## amorphous MoO3 slab model of molybdenum native oxide with 4.1 OH/nm² compared to an amorphous HfO2 slab with 6.7 OH/nm², initial uptake of tetrakis(tert-butoxo)hafnium with no inhibitor, precursor supplied at 10 Pa
transition-state theory on rev-vdW-DF2//r²SCAN+rVV10 (no better than guessing on published processes) results
remark: this method missed its lab check on sticking probabilities; first steps on ideal surfaces, not a film's selectivity; one patch of a glass that a learned potential made; this approach missed its lab check on selectivity; uptake on oxidised Mo may be too high
lg of the uptake rate on surface-oxidised Mo relative to that on HfO2, at 150 °C: 0.0
lg of the uptake rate on surface-oxidised Mo relative to that on HfO2, at 250 °C: 0.0
lg of the uptake rate on surface-oxidised Mo relative to that on HfO2, at 350 °C: 0.1